DFT results

With GGA-PBEsol, we obtain for Ba2 Cu1 F1 O2 in R-3m, No. 166 (remark: without LO-TO splitting) a highest Γ-point phonon frequency of 643 cm-1. Calculations on Cu1 Hg1 Na1 S1 Se3 Si1 in P1, No. 1 with GGA-PBEsol (remark: without LO-TO splitting) yield a highest Γ-point phonon frequency of 476 cm-1. Calculations on Ni5AuSn6 in R-3 (at 8 GPa) with PET-OMat-S (machine-learned potential) (remark: without LO-TO splitting) yield a highest Γ-point phonon frequency of 280 cm-1. With GGA-PBEsol, we obtain for K1 O2 Rb1 Tl2 in Cm, No. 8 ((010)-plane biaxial strain: -0.8%) (remark: without LO-TO splitting) a highest Γ-point phonon frequency of 359 cm-1. Calculations on Al2 Bi3 Ga1 H3 Rb3 in R3, No. 146 (+2% uniaxial strain parallel to [1-100]) with GGA-PBEsol (remark: without LO-TO splitting) yield a highest Γ-point phonon frequency of 1552 cm-1. Calculations on SrZnSO5 in C2/c with r2SCAN meta-GGA (remark: without LO-TO splitting) yield a highest Γ-point phonon frequency of 800 cm-1. With DFT-LDA, we obtain for Al1 B2 Ga1 Sb4 in Pmm2, No. 25 ((001)-plane biaxial strain: +3%) (remark: without LO-TO splitting) a highest Γ-point phonon frequency of 505 cm-1. With PET-MAD-S 1.6 (machine-learned potential), we obtain for Ag3 Pt1 in I4/mmm, No. 139 (remark: without LO-TO splitting) a highest Γ-point phonon frequency of 176 cm-1. With WC, we obtain for Ag1 In2 Li1 in Fm-3m, No. 225 (remark: without LO-TO splitting) a highest Γ-point phonon frequency of 264 cm-1. Calculations on Ge1 O2 Sr1 in Pmmn, No. 59 with GGA-PBEsol (remark: without LO-TO splitting) yield a highest Γ-point phonon frequency of 739 cm-1. Calculations on B2 Cu1 La2 Ni1 Rh4 in I4/mmm, No. 139 with r2SCAN meta-GGA (remark: without LO-TO splitting) yield a highest Γ-point phonon frequency of 582 cm-1. Calculations on Cd1 Se1 Te1 Zn1 in P3m1, No. 156 (under biaxial strain of -4.5% in the (0001) plane, other dimensions fixed) with PET-MAD-S 1.6 (machine-learned potential) (remark: without LO-TO splitting) yield a highest Γ-point phonon frequency of 246 cm-1. Calculations on Fe1 Ni1 Si2 in P4/mmm, No. 123 with GGA-PBEsol (remark: without LO-TO splitting) yield a highest Γ-point phonon frequency of 358 cm-1. Calculations on Al1 Bi1 Cd2 O6 in R3, No. 146 (lattice fixed to that of Mg2AlBiO6) with r2SCAN meta-GGA (remark: without LO-TO splitting) yield a highest Γ-point phonon frequency of 808 cm-1. With GGA-PBEsol, we obtain for Ge1 S5 Sr4 in I4, No. 79 (at 1 gigapascals) (remark: without LO-TO splitting) a highest Γ-point phonon frequency of 246 cm-1. Calculations on Lu2 Se1 Si1 in P4/mmm, No. 123 with PET-OMat-S (machine-learned potential) (remark: without LO-TO splitting) yield a highest Γ-point phonon frequency of 269 cm-1. Calculations on Ag4 Al1 Ti1 in Cmmm, No. 65 with HSE06 hybrid DFT (remark: without LO-TO splitting) yield a highest Γ-point phonon frequency of 242 cm-1. With GGA-PBEsol, we obtain for Ru5Ir in P-62m (remark: without LO-TO splitting) a highest Γ-point phonon frequency of 266 cm-1. With HSE06 hybrid DFT, we obtain for Bi1 Co1 S1 in Pmn21, No. 31 (remark: without LO-TO splitting) a highest Γ-point phonon frequency of 341 cm-1. Calculations on Ta3NbRh4In2 in Amm2 (+1.6% biaxial strain in the (010) plane, other dimensions held) with r2SCAN meta-GGA (remark: without LO-TO splitting) yield a highest Γ-point phonon frequency of 233 cm-1. With PBEsol+SOC, we obtain for As1 Cs1 P2 Zn4 in P4/mmm, No. 123 (remark: doubtful: differences from other cells or methods may come from unequal k-meshes, smearings or other settings; without LO-TO splitting) a highest Γ-point phonon frequency of 307 cm-1. With PET-MAD-S 1.6 (machine-learned potential), we obtain for Al4 As1 Ga1 Sb4 in R3m, No. 160 ((0001)-plane biaxial strain: +1.5%) (remark: without LO-TO splitting) a highest Γ-point phonon frequency of 354 cm-1. With r2SCAN meta-GGA, we obtain for NiAu4In in P4/mmm (remark: without LO-TO splitting) a highest Γ-point phonon frequency of 191 cm-1. Calculations on Bi4Al3GaO12 in P-1 (on the lattice of Y4Al3GaO12) with HSE06 hybrid DFT (remark: without LO-TO splitting) yield a highest Γ-point phonon frequency of 782 cm-1.